With DFT-PBEsol, we obtain for randomly placed Mg atoms on Si sites in NiSi [Pnma] (12.0 per 100 lattice sites, or 24% of the Si sites) (remark: a cell changed shape, which a film might not allow) a typical distance from Mg to the nearest Mg of 2.99 Å, a typical distance from Mg to the nearest Si of 2.76 Å, a typical distance from Mg to the nearest Ni of 2.44 Å, a typical distance from Si to the nearest Si of 2.66 Å, a typical distance from Si to the nearest Ni of 2.24 Å and a typical distance from Ni to the nearest Ni of 2.53 Å. With DFT-PBEsol, we obtain for randomly distributed substitutional Mg on Rh sites in Rh [Fm$\bar{3}$m] (defect-to-lattice-site ratio 5.8:100) a typical distance from Mg to the nearest Mg of 3.43 Å, a typical distance from Mg to the nearest Rh of 2.66 Å and a typical distance from Rh to the nearest Rh of 2.65 Å.